Calculated properties

- anatase TiO2, (110) slab, 5.4 Å thick film: GGA-PBE ionization energy 7.26 eV [measured: TiO2 (anatase, I41/amd): ionisation energy 7.3 eV (valence band maximum relative to vacuum)]
- BSbO4 (I-4), (100) slab, 12.0 Å thick film: LDA ionization energy 6.64 eV
- Al4P3N, sheet: revTPSS ionization energy 5.28 eV
- CuI (P3m1), sheet, 1 layer thick: PBE+D3 ionization energy 4.76 eV [measured: CuI (F-43m): ionisation energy 6 eV (photoemission threshold)]